Calculated properties

Sn$_3$GeS$_4$Se$_4$, neutral S on the Se site (site 3 of 4) in a sheet, simulation box of 36 atoms | vdW-DF-C09 | E$_{vac}$ − E$_{VBM}$ 6.20 eV
LaSO(110) surface in Cmce, orthorhombic, 10.7 Å slab | DFT-LDA | E$_{vac}$ − E$_{VBM}$ 3.90 eV
Ca$_5$MgS$_6$(010) surface in C2/m, monoclinic, 11.8 Å slab | TASK | E$_{vac}$ − E$_{VBM}$ 4.45 eV
ZrSnSe$_4$, freestanding sheet | DFT-LDA (remark: doubtful) | E$_{vac}$ − E$_{VBM}$ 5.64 eV
Pb$_3$Se$_2$Te(110) surface in P2/m, monoclinic, 11.4 Å slab | DFT-LDA | E$_{vac}$ − E$_{VBM}$ 4.70 eV
ordered Sn$_{0.25}$Si$_{0.25}$Ge$_{0.5}$(110) surface in Imm2, orthorhombic, H-capped slab of thickness 11.8 Å | TASK | E$_{vac}$ − E$_{VBM}$ 4.56 eV
CsMnBiCl6 in P312, (11-20) surface, 13.7 Å film | HSE06 hybrid DFT | E$_{vac}$ − E$_{VBM}$ 7.32 eV
Sr2AlBiO6 in I4/m, (100) surface, 5.6 Å film | EV93 | E$_{vac}$ − E$_{VBM}$ 4.54 eV